DFT results

When the (11-20) surface of 2H-CuGaO2 [P63/mmc] (film 5.9 angstroms in thickness) is calculated with HSEsol, the electron affinity χ is 3.63 eV. When the (110) surface of zinc-blende SiGe [F-43m] (17.7 Å film, hydrogen-capped) is calculated with HSE06@PBE, the calculated E_gap is 1.40 eV. Experimentally, Si0.5Ge0.5 (alloy, amorphous) has an optical gap of 1.43 eV (film, hydrogenated a-Si,Ge:H, about 50 at.% Ge, magnetron sputtered, Tauc plot). When the (100) surface of In2NAs [Pmn21] (film 5.8 angstroms in thickness) is calculated with GGA-PBEsol, the electron affinity χ is 4.48 eV. When the (10-10) surface of Re2N [P63/mmc] (film 5.0 angstroms in thickness) is calculated with GGA-PBE, the E_surf is 1.65 J/m². We ran GGA-PBE on the (11-20) surface of AlBN2 [P3m1] (film 4.3 angstroms in thickness) and found that its electron affinity χ is 3.32 eV. When a neutral vacant nitrogen site (site 4 of 6) in Y3Sc5N8 [Pmm2] (32-atom host supercell, chemical potentials taken from the elemental phases) is calculated with GGA-PBEsol, the formation energy is 3.30 eV. When MgH2WO5 [P-1] is calculated with r²SCAN (remark: doubtful), the effective mass of electrons is 3.92 m0. We ran EAM (force field) on Co2Cu3 [R-3m] and found that its Hill shear modulus is 57.96 GPa, its E_VRH is 152.1 GPa, its elastic stiffness constant C11 is 241.8 GPa, its elastic stiffness constant C12 is 98.42 GPa, its elastic stiffness constant C13 is 71.71 GPa and its elastic stiffness constant C33 is 247.7 GPa. We ran PET-MAD-S 1.6 (machine-learned potential) on In3Ga3Sb5As [Cm] and found that its aggregate compressional wave velocity VP is 3.782 km s⁻¹, its transverse acoustic velocity vT in polycrystalline form is 2.111 km s⁻¹ and its Debye temperature (elastic) is 223.2 K. When the (110) surface of LaB5P [P4mm] (film 11.9 angstroms in thickness) is calculated with GGA-PBE, the average nearest-neighbor distance ⟨dNN⟩ is 1.892 Å and the minimum interatomic distance is 1.635 Å. We ran GGA-PBE on a neutral vacant aluminum site (site 1 of 2) in ordered Ga0.25Al0.75N [P-42m] (32-atom supercell at -3% (001) epitaxial strain) and found that its net spin magnetic moment per cell is 3 μ_B and its largest local spin magnetic moment μ_spin is 0.701 μ_B. When the (11-20) surface of In2Ga2AlAs5 [R3m] (film 8.3 angstroms in thickness) is calculated with LDA (remark: doubtful: it includes the strain energy of another functional's geometry), the E_surf is 0.69 J/m². We ran GFN1-xTB (tight binding) on SnSi5C6 [P3m1] and found that its elastic stiffness constant C13 is 82.40 GPa, its elastic stiffness constant C33 is 425.4 GPa and its elastic stiffness constant C44 is 96.86 GPa. We ran PBE+D3(BJ) on As4S2Se2BrCl3 [Pm] and found that its excess enthalpy over a mechanical mixture of P21/m As2SSeBr2 and P21/m As2SSeCl2 is 0.335 meV/atom. We ran GGA-PBEsol on a nanosheet of Y4C4I3Br (remark: doubtful) and found that its D(E) averaged from about 0.4 eV below to about 0.4 eV above EF is 0.242 states/eV per atom. We ran r²SCAN on Sr3ZrHfTiO9 [Amm2] and found that its crystallographic density Dx is 5.987 g/cm3, its average nearest-neighbor distance ⟨dNN⟩ is 2.135 Å, its lattice constant a is 4.065 Å, its b lattice parameter is 5.732 Å, its unit-cell edge length c is 17.25 Å and its Ti–neighbour distance averaged over the 6 closest atoms is 1.975 Å. When the (010) surface of Ti2N2O [Cmc21] (film 12.0 angstroms in thickness) is calculated with WC, the electron affinity χ is 2.32 eV. We ran SevenNet-0+D3(BJ) (machine-learned potential) on a neutral Ga vacancy in In3GaSe4 [P3m1] (32-atom cell, from the pure elements) and found that its formation energy is 1.54 eV. We ran r²SCAN on the (0001) surface of Zr3N2 [R-3c] (film 10.4 angstroms in thickness) and found that its WF is 4.52 eV. We ran optB88-vdW on In2Ga4AlSb7 [R3m] and found that its formation enthalpy is -0.14 eV/atom. When a neutral vacant tellurium site (site 3 of 3) in Mo4S4SeTe3 [Pm] (24-atom host supercell, chemical potentials taken from the elemental phases) is calculated with r²SCAN (remark: doubtful: it includes the strain energy of another functional's geometry), the formation energy is 2.06 eV. We ran PET-OMat-S (machine-learned potential) on Pd6GeSi2 [P-62m] and found that its mean atomic volume is 14.8 Å3/atom. We ran HSE06@PBE on the (100) surface of Ga2AlP2As [I-4m2] (5.9 Å film) and found that its calculated E_gap is 0.89 eV. When the (110) surface of β-SrSi2 [I41/amd] (7.9 Å film) is calculated with GGA-PBE, the WF is 3.34 eV.